formula  symmetry  case  theory  remark  result
M-phase (P21/c) Hf$_{0.5}$Zr$_{0.5}$O$_2$ (100) film with 6 layers of metal ions and vacuum on both sides  -  Hf and Zr in alternate planes, at -3% biaxial strain, bare  one-shot HSE06 on r2SCAN+rVV10 orbitals and geometries  not checked against measurements  surface energy σ (mean of both faces, relative to the equally strained crystal) 1.81 J m⁻²; formation energy from unstrained monoclinic (P21/c) bulk 565.4 meV per cation; energy of the bulk counterpart under the same strain above the strain-free bulk P21/c phase 80.2 meV per cation
a free-standing (110) film of 6 cation layers cut from tetragonal (P42/nmc) HfO2  -  indexed on a 3.6 × 3.6 × 5.2 Å cell, at -3% biaxial strain, bare  r2SCAN+rVV10  not checked against measurements; it may have no barrier to the lower form; only metastable  surface energy σ (mean of both faces, relative to the equally strained crystal) 2.06 J m⁻²; formation energy from unstrained monoclinic (P21/c) bulk 749.2 meV per cation; ΔE above the lowest-energy configuration found for the same film 126 meV per cation; absolute difference in E$_{vac}$ between the top and bottom surfaces 0.00 eV
a free-standing (100) film of 8 cation layers cut from tetragonal (P42/nmc) ZrO2  -  indexed on a 3.6 × 3.6 × 5.2 Å cell, with 3 × (O replaced by 2 F) on each face per 37 Å² cell  r2SCAN on r2SCAN+rVV10 geometries  not checked against measurements; it may have no barrier to the lower form; only metastable  surface energy σ (mean of both faces, relative to the crystal and free HF and H2O at 0 K) -0.96 J m⁻²; relative energy (references: monoclinic P21/c bulk, free HF and free H$_2$O, 0 K) -199.8 meV per cation; absolute difference in E$_{vac}$ between the top and bottom surfaces 0.12 eV
Al$_5$W (10-11)  P6$_3$22  outer planes as cut: Al/Al/Al/Al at depths of 0.0/0.3/0.6/1.0 Å, number 2 by rising energy of 3 such terminations, which differ deeper down  RPBE//rev-vdW-DF2  not checked against measurements  surface energy σ (at mid-range chemical potentials) 1.35 J m⁻²
a free-standing (10-10) film of 2 cation layers cut from wurtzite (P63mc) AlN  -  bare  one-shot HSE06 on r2SCAN+rVV10 orbitals and geometries  not checked against measurements; it may have no barrier to the lower form; only metastable  surface energy σ (mean of both faces) 2.19 J m⁻²; relative energy (bulk P63mc wurtzite taken as zero) 1056.0 meV per cation
Al$_3$Ti (titanium trialuminide)  I4/mmm  (101) surface plane, outer planes as cut: Al/Ti/Al/Al at depths of 0.0/0.9/1.8/2.6 Å, axes: 3.8 × 3.8 × 8.6 Å  rev-vdW-DF2  not checked against measurements  surface energy σ (at mid-range chemical potentials) 2.27 J m⁻²; surface energy σ (Al-poor limit) 2.21 J m⁻²; surface energy σ (Al-rich limit) 2.34 J m⁻²
a free-standing (101) film of 4 cation layers cut from anatase (I41/amd) TiO2  -  2×1 cell, with 1 H2O taken up on each face per 39 Å² cell  r2SCAN+rVV10  this method missed its lab check  surface energy σ (mean of both faces, relative to the crystal and free H2O at 0 K) 0.41 J m⁻²; energy of adsorption on the initially bare film, per H$_2$O (negative when energetically favoured) -1.036 eV
CuAl$_2$ (copper dialuminide)  I4/mcm  (001) surface plane, outer planes as cut: Al4/Cu2/Al4/Cu2 at depths of 0.0/1.2/2.4/3.7 Å, axes: 6.0 × 6.0 × 4.9 Å  r2SCAN+rVV10//rev-vdW-DF2  not checked against measurements; in this method the crystal is unstable against its neighbouring phases  surface energy σ (at mid-range chemical potentials) 1.14 J m⁻²
VAl$_3$ (vanadium trialuminide)  I4/mmm  (103) surface plane, outer planes as cut: Al/Al/V/Al at depths of 0.0/0.6/1.1/1.7 Å, axes: 3.8 × 3.8 × 8.3 Å  r2SCAN+rVV10//rev-vdW-DF2  not checked against measurements  surface energy σ (at mid-range chemical potentials) 2.23 J m⁻²
NiSi$_2$ (nickel disilicide)  Fm-3m  (100) surface plane, outer planes as cut: Ni/Si2/Ni/Si2 at depths of 0.0/1.4/2.7/4.1 Å  RPBE//rev-vdW-DF2  not checked against measurements  surface energy σ (at mid-range chemical potentials) 1.44 J m⁻²
a free-standing (110) film of 12 cation layers cut from rock salt (Fm-3m) MgO  -  bare  r2SCAN+rVV10  not checked against measurements  surface energy σ (mean of both faces) 2.71 J m⁻²; energy relative to the bulk rock salt (Fm-3m) phase 348.8 meV per cation; absolute difference in E$_{vac}$ between the top and bottom surfaces 0.00 eV
PtSi (platinum silicide)  Pnma  (010) surface plane, axes: 5.7 × 3.6 × 6.0 Å  rev-vdW-DF2  not checked against measurements  surface energy σ 1.63 J m⁻²